Compound, Space group, Case, Functional, Remark, Result
isolated Hf atom on unsupported graphene with a 21.8° tilt GB made up of five- and seven-membered rings, -, -, HSE06+rVV10 on r2SCAN+rVV10 geometries, the same calculation in r2SCAN+rVV10 missed its lab check, "E_ads at the most favorable site, referenced to the isolated atom, positive for binding 2.82 eV; saddle-point energy for permeation relative to the free atom 2.13 eV; energy change from an adatom on the pristine sheet to the most stable site -1.20 eV; E_TS for penetration vs. adatom on the pristine sheet 3.76 eV"
"AlN(10-10), with one NH2 on each top Al and one H on each top N", -, "reaction N-H* + GaMe3 → N-GaMe2* + CH4 (first ligand exchange), 0.93 nm² cell", transition-state theory on r2SCAN+rVV10, this method missed its lab check on barriers, log10 of the first-order rate constant in s⁻¹ for barrier crossing from the adsorbed state at 100 °C -4.4; log10 of the first-order rate constant in s⁻¹ for barrier crossing from the adsorbed state at 200 °C -0.7; log10 of the first-order rate constant in s⁻¹ for barrier crossing from the adsorbed state at 300 °C 1.6; log10 of the first-order rate constant in s⁻¹ for barrier crossing from the adsorbed state at 400 °C 3.3
"BuSH adsorbed on Si(111), with one H on each top Si atom", -, "coverage 0.87 × 10¹⁴ cm⁻², molecular state", r2SCAN+rVV10, not checked against measurements, "adsorption energy, defined as E(adsorbate/surface) − E(surface) − E(free adsorbate) -0.33 eV"
RhAl, Pm-3m, "anti-site disordering, LRO parameter 0.91, ordered = 1, random = 0, no phonons, orientation-averaged", LDA + Kubo-Greenwood on PBEsol geometries, not checked against measurements, residual resistivity ρ_0 157 μΩ-cm
NH2/Ru(0001) with 1.3 EtCp nm⁻² preadsorbed, -, 1.59 nm² surface supercell, RPBE//rev-vdW-DF2, the same calculation in rev-vdW-DF2 missed its lab check on clean surfaces, formation energy referenced to gas-phase NH3 and H2 -0.29 eV
amorphous SiO2 surface bearing 4.1 OH per square nanometer, -, "etch step (*O)3Si(OH) + HCOOH(g) → (*O)2Si(OCHO)(OH) + *OH (HCOOH breaking the Si-O back bond), scission of the 1.62 Å bond at the Si with starting Si-O bonds of 1.59, 1.62, 1.64 and 1.65 Å, in-plane cell area 1.45 nm²", r2SCAN+rVV10, "one patch of a glass that a learned potential made; one site of one small amorphous model; the saddle may be that of another motion; the surface is metastable, as it has a lower form", "calculated thin-slab energy gap at the reaction saddle point, taking surface states into account 5.78 eV"
adsorbed AlH(N(CH3)3) on CoAl(110) with Al/Co termination, -, -, RPBE//rev-vdW-DF2, the same calculation in rev-vdW-DF2 missed its lab check, "reaction energy to form it from solid aluminum and gaseous CH4, NH3 and H2 1.59 eV"
porous methylated silica glass (SiCOH) containing two CH3 groups per three Si (modeled by Si27C18O45H54), -, "reaction Si-CH3 + H2 → Si-H + CH4 of one molecule with one Si-CH3 bond, at one 1.84 Å Si–C linkage selected for a low-energy saddle point, target Si bonded to 3 O and 1 C, leaving C to 3 H and 1 Si, with Si–C–X angles of 109°, 111° and 112°", r2SCAN+rVV10, not checked against measurements; the glass is a bond-switching model, energy of the pre-reaction complex relative to the gas-phase molecule and the bare glass -0.07 eV
"GaN (wurtzite, V_Ga + O_N pair at the 180° DW, wall plane (10-10))", -, "zigzag-type inversion domain wall (IDB*), charge -2, defect occupying (0.333, 0.667, 0) and (-0.333, 0.333, 0) of the non-polar reference cell, one per 99 Å² of wall", r2SCAN+rVV10, "not checked against measurements; uncorrected for its images' field, which can attract the wall", "E_bind (defect–wall, positive when attractive) 0.682 eV; abs(ΔE) between the two domains 0.000 eV"
gaseous Rh(PF3)4, -, name: tetrakis(trifluorophosphine)rhodium, binary-encounter-Bethe (BEB) theory on Hartree-Fock orbitals with an ωB97M-V threshold, not checked against measurements; Hartree-Fock's electronic state may differ from DFT's, electron-impact TICS at 10 eV 0.156 Å²; electron-impact TICS at 12 eV 0.473 Å²; electron-impact TICS at 15 eV 1.33 Å²; electron-impact TICS at 20 eV 3.35 Å²; electron-impact TICS at 30 eV 10.1 Å²; electron-impact TICS at 50 eV 18.2 Å²
O impurity at the bcc-Mo Σ11(332)[1-10] STGB, -, one impurity atom per 0.93 nm², RPBE, only its sign in r2SCAN was checked against measurements, "Rice-Wang change in cleavage work per impurity atom (negative when embrittling), impurity at its minimum-energy site on either cleaved surface -1.34 eV"
a-InGaZnO4, -, "O atom (of a hydroxyl; neighbours Ga at 1.90 Å (which has 4 O), In at 2.32 Å (6 O); H at 0.982 Å; 0.98 Å from the defect) at interstitial H (charge -1; as a hydroxyl; nearest metals Ga at 2.4 Å, Zn at 2.6 Å, In at 2.8 Å, Ga at 3.1 Å and Zn at 3.3 Å)", LAK ΔSCF on r2SCAN geometries, "a learned potential made the glass; metals trap two of the electrons, and in HSE06 such forms are almost never as stable as charge +1; includes a lasting rearrangement of the glass; without the cell's charged background, about 0.2 eV higher per unit of positive charge", "E_B(O 1s) − ⟨E_B(O 1s, defect-free film)⟩ 1.45 eV"
dissociation of adsorbed Ni(CO) into adsorbed Ni and adsorbed CO on the mixed Al/Ni-terminated NiAl(110) surface, -, -, harmonic transition-state theory on optB88-vdW//rev-vdW-DF2, the same calculation in rev-vdW-DF2 missed its lab check on barriers, "log10 k_fwd (s⁻¹) at 200 °C 4.5; log10 k_fwd (s⁻¹) at 300 °C 5.9; log10 k_fwd (s⁻¹) at 400 °C 6.8; log10 k_b (s⁻¹ per site, unit coverages) at 300 °C 10.3"
m-HfO2, -, "(La_Hf–H_i) defect complex, spin-polarized, total moment 1 μB at charge state +1 and 0 μB at charge state 0, not the lowest-energy structure but a metastable one at charge state 0", HISS, "the host also self-traps holes; such barriers missed their lab check, and real ones can be far lower", "classical thermal barrier for hole capture from the 1D configuration-coordinate model, starting charge state 0 0.02 eV; ΔE_b for h⁺ capture (Marcus), initial charge state 0 0.04 eV"
an isolated pair of neutral Cu and Os atoms, -, "lowest electronic state found, classical scattering by the repulsive part of the potential, by centre-of-mass energy", scalar-relativistic LDA, not checked against measurements, diffusion cross section at 100 eV 4.16 Å²; diffusion cross section at 300 eV 2.74 Å²; diffusion cross section at 1000 eV 1.60 Å²; diffusion cross section at 3000 eV 0.906 Å²
"e + Zr(NH2)4 → NH2 + Zr(NH2)3+ + 2e (dissociative ionization, gas phase)", -, -, ωB97M-V//ωB97X-D3(BJ), not checked against measurements, thermodynamic threshold energy at 0 K 9.99 eV
wurtzite AlN co-doped with Zn (25% of cation sites) and Ta (12.5% of cation sites), -, "σ = 0, single SQS configuration, Al30Zn12Ta6N48", r2SCAN+rVV10, -, cell volume normalised by the number of cation sites 22.33 Å3; c/a ratio 1.593; u_avg (wurtzite internal parameter) 0.3824
free-standing rutile (P42/mnm) TiO2(100) slab with 6 cation layers, -, "after in-plane lattice relaxation, areas referred to the as-cut slab, bare surfaces", one-shot HSE06 on r2SCAN+rVV10 orbitals and geometries, not checked against measurements; the k-mesh can miss a band edge, energy from the valence band maximum to the vacuum level (average of both surfaces) 8.68 eV
H2PO4⁻-induced splitting of Si(OSiH3)2(OH)-OSiH3 (SiO2 model cluster) at its Si–O bond under aqueous conditions, -, "1 M etchant, 3 more waters treated explicitly, associative channel", ωB97M-V/SMD//B3LYP-D4, this method missed its lab check, Gibbs free energy barrier at 25 °C (largest rise from the reactants or any preceding minimum) 58.1 kJ mol⁻¹; base-10 logarithm of the per-bond Eyring rate in s⁻¹ at 25 °C and an etchant concentration of 1 mol L⁻¹ 2.6; decimal logarithm of the second-order Eyring rate coefficient per bond in dm³ mol⁻¹ s⁻¹ at 25 °C and infinite dilution 2.6
amorphous oxide with a metal composition of In:Ga:Zn = 4:2:3, -, "O atom (neighbours Ga at 1.81 Å (which has 4 O), Ga at 1.87 Å (4 O), Ga at 1.91 Å (4 O); 2.42 Å from the defect) at an O vacancy (charge +2; the missing O was bonded to 2 In and 2 Ga; nearest metals Ga at 2.3 Å, In at 2.3 Å, Ga at 2.6 Å, In at 2.6 Å and In at 3.4 Å)", r2SCAN with a full core hole, such values missed their lab check; a learned potential made the glass, O K-edge absorption onset shift relative to the same atom without the defect 0.34 eV; O K-edge XAS spectral centroid relative to that of the same atom in the absence of the defect -0.09 eV
V_O defect in the interface region of a-SiO2 on a-InGaZnO4, -, "0.7 Å into the amorphous InGaZnO4 from interface 2, total charge +1, reaction: H in the O vacancy → the vacancy + H on a nearby anion", HSE06, one path at one site in one model; the reactants have a lower arrangement; not checked against measurements, forward activation energy 1.35 eV
pair of neutral Si and Bi atoms in vacuum, -, best candidate found for the electronic ground state, scalar-relativistic r2SCAN, -, ΔE from the lowest to the next-lowest electronic configuration found at R = 0.6 Å 0.65 eV; ΔE from the lowest to the next-lowest electronic configuration found at R = 2 Å 0.91 eV; ΔE from the lowest to the next-lowest electronic configuration found at R = 2.2 Å 0.29 eV
SrCu2Si2, I4/mmm, -, TASK, not checked against measurements, "total Fermi surface area, summed over both spins 24.4 Å⁻²; ⟨v_F⟩ 9.13 ×10⁵ m/s; N(E_F) 0.290 states/(eV atom)"
heterobilayer with BN on top of polar CuInP2Se6, -, "BN on the polar layer's Cu-free face, √7×√7 on 1×1 cells twisted by 19°, polar layer strained to fit with its dipole pointing away from the interface", HSE06-D3(BJ) on r2SCAN+rVV10 geometries, not checked against measurements, "step in the planar-averaged electrostatic potential, upper vacuum minus lower -0.231 V"